Q: What does PBEsol give for cubic MnFeCoSn (F-43m) (-2.25% uniaxial deformation along [110])?
A: The density of states within about 0.2 eV of the Fermi level is 0.804 states/eV per atom, the mean Fermi velocity is 1.583 10⁵ m/s, the spin polarisation near the Fermi level is 69.17 %, the largest spin moment on one atom is 2.795 μB, the energy relative to the unstrained cell is 4.349 meV/atom and the uniaxial stress, positive in tension is -4.743 GPa.

Q: What does HSE06@PBE give for orthorhombic Al4PAs3 (Pmm2) (ε_biax = +3% in the (001) plane, all other strains zero)?
A: The calculated smallest direct gap is 2.010 eV.